{"compound": "gas-phase oxidative addition Pt(CH3)2(cod) + Si2H6 → Pt(SiH3)2(CH3)2(cod)", "system": "cod: 1,5-cyclooctadiene", "method": "PBE0-D3(BJ)//ωB97X-D3(BJ)", "remark": "the same calculation in ωB97M-V missed its lab check on transition metals' reaction enthalpies", "reaction enthalpy ΔHr (298 K) [kJ mol⁻¹]": -36.4}
{"compound": "O vacancy in a stack of orthorhombic Hf0.5Zr0.5O2 between W(001) electrodes", "system": "host: orthorhombic Hf0.5Zr0.5O2, site coordination: 1 Hf + 2 Zr, distance from electrode surface plane: 4.1 Å at interface 1, density: 7.5×10¹³ cm⁻²", "method": "LAK", "remark": "one site in one model; only its sign was checked against measurements", "ΔΦe, positive for increasing effective work function [eV]": 0.00}
{"compound": "gas-phase DEA reaction SF2Br + e⁻ → SF2⁻ + Br", "method": "ωB97M-V//ωB97X-D3(BJ)", "remark": "not checked against measurements", "thermochemical threshold at 0 K [eV]": -0.99}
{"compound": "gas-phase dissociative electron attachment e⁻ + Ta(NtBu)Br → TaBr + NtBu⁻", "method": "B2GP-PLYP-D3(BJ)//ωB97X-D3(BJ)", "remark": "not checked against measurements; includes a large, rough spin-orbit shift; a ground state's spin is unsure; spin-contaminated", "thermochemical threshold at 0 K [eV]": 6.13}
{"compound": "SiO2 with an amorphous structure", "system": "reaction Si-O + HBr → Si-Br + H-O of one molecule with one Si-O bond, attack at the Si of one SiO4 unit, 1.61 Å bond taken as typical, leaving O shared by 2 Si with a bridging angle of 158°", "method": "PBE0-D3(BJ) on r²SCAN+rVV10 geometries", "remark": "barely checked against measurements; a learned potential made the glass; probably about 0.2 eV too low, to judge by coupled cluster on molecules", "transition state energy ETS (referenced to the free gas and pristine glass) [eV]": 1.58, "ΔE‡ relative to the molecule's lowest minimum beside the bond [eV]": 1.91}
{"compound": "an interstitial O2 molecule in amorphous In-Ga-Zn oxide (In:Ga:Zn = 10:1:1)", "system": "charge 0, as a triplet O2 molecule, with O bonded to In at 2.54 Å, and O bonded to Zn at 2.39 Å", "method": "r2SCAN meta-GGA", "remark": "a learned potential made the glass", "O–O bond distance [Å]": 1.219, "highest harmonic vibrational frequency of the defect atoms (host fixed) [1/cm]": 1451, "mean q_Bader of that O [e]": -0.11}
{"compound": "AlN (aluminum nitride)", "system": "pair made of H in an interstitial position and a N vacancy, charge +1, spin 1/2, about C1 symmetry, nucleus: N with 4 Al at 1.85 to 1.90 Å, 1.85 Å from the atom with the most spin, mean of 2 alike", "method": "HSE06 hybrid DFT", "remark": "this charge is never the stable one", "a_iso(¹⁴N) [MHz]": 14.4, "b(¹⁴N) in A∥ = a + 2b [MHz]": 1.93, "N↑ − N↓ in the atom's Voronoi cell [electrons]": 0.041, "local s-channel spin population (PAW-sphere projection) [electrons]": 0.005, "integrated p spin density inside the atomic PAW sphere [electrons]": 0.024}
{"compound": "amorphous indium gallium oxide with an atomic In:Ga ratio of 1:1", "system": "O atom (neighbours Ga at 1.89 Å (which has 4 O), In at 2.08 Å (4 O), In at 2.18 Å (5 O); 2.12 Å from the defect) at an O vacancy (charge +2; the missing O was bonded to 2 In and 1 Ga; nearest metals In at 2.2 Å, In at 2.4 Å, Ga at 2.8 Å, Ga at 3.1 Å and Ga at 3.4 Å), broadened by 1 eV, energy scale aligned to the experimental peak of ZnO", "method": "LAK with a full core hole on r²SCAN geometries", "remark": "such values missed their lab check; a learned potential made the glass; includes a lasting rearrangement of the glass", "O K-edge absorption onset at a cross section of 0.25 Mb [eV]": 531.39, "centroid energy of the O K-edge absorption spectrum between 528 and 548 eV [eV]": 538.34, "energy position of peak 1 of 4 in the O K-edge X-ray absorption near-edge structure [eV]": 532.9, "energy of the 2nd of 4 peaks in the O K-edge XANES [eV]": 537.7, "position of the 3rd of 4 oxygen K-edge X-ray absorption peaks [eV]": 540.4, "4th peak energy in O K-XANES (of 4 peaks) [eV]": 544.5}
{"compound": "glassy Ga2O3", "system": "Ga atom (bonded to 6 O at 1.88 to 2.27 Å), quenched structure 1, no defects", "method": "LAK on r²SCAN geometries", "remark": "such values missed their lab check; a learned potential made the glass", "C_Q (e²qQ/h) of ⁷¹Ga [MHz]": 24.3}
{"compound": "ZrO2 in the polar orthorhombic Pca2_1 structure with Al replacing 3.12% and Sc replacing 3.12% of the cations, charge-balanced by vacancies on 1.56% of the O sites", "system": "zero stress, single Zr30AlScO63 SQS, single domain, axis 1 ∥ long axis, axis 3 ∥ P (fluorite reference)", "method": "r2SCAN meta-GGA", "remark": "not checked against measurements", "piezoelectric modulus d33 [pm/V]": -1.5, "piezoelectric modulus d31 [pm/V]": -4.4, "piezoelectric modulus d32 [pm/V]": -2.9, "piezoelectric modulus d15 [pm/V]": -4.9, "piezoelectric modulus d24 [pm/V]": 12.4, "substrate-clamped piezoelectric response d33,f along c [pm/V]": -3.60}
{"compound": "Au", "space_group": "Fm-3m", "system": "free-standing 0.57 nm diameter [100] nanowire, 6 atoms per repeat, 300 K, current along the wire", "method": "PBEsol on rescaled r²SCAN geometries", "remark": "not checked against measurements; partly reconstructed from the ideal cut", "ballistic conductance at E − EF = -0.2 eV [G₀]": 3.99, "ballistic conductance at E − EF = -0.1 eV [G₀]": 3.26, "ballistic conductance at E − EF = +0.1 eV [G₀]": 3.00, "ballistic conductance at E − EF = +0.2 eV [G₀]": 3.00}
{"compound": "lone sodium atom on a free-standing one-layer 1H-MoSe2 membrane with one missing Se atom in the top face", "method": "rev-vdW-DF2 on r²SCAN+rVV10 geometries", "remark": "not checked against measurements", "ΔE‡ for downward passage through the sheet, relative to the landing site on the upper face [eV]": 5.59, "activation energy for passing through the sheet from below, starting from the landing site [eV]": 5.07}